First-principles data

With ωB97X-D3(BJ), we obtain for the gas-phase proton-transfer reaction SiHCl₃ + (CH₃)₂NNH₂ → SiHCl₂NHN(CH₃)₂ + HCl a Si-Cl distance (reacting bond in the first reactant) of 2.03 Å, a Si-Cl Mayer bond order (reacting bond in the first reactant) of 1.22, a Hirshfeld charge on the Si in the first reactant of 0.35 e, a H-N distance (reacting bond in the second reactant) of 1.01 Å and a H-N Mayer bond order (reacting bond in the second reactant) of 0.99.